Calculated properties

When Dy2Se3 (dysprosium sesquiselenide) (space group Pnma) is calculated with HSE06+D3 (remark: 4f moments left out), the net moment is 0.00 μB per atom.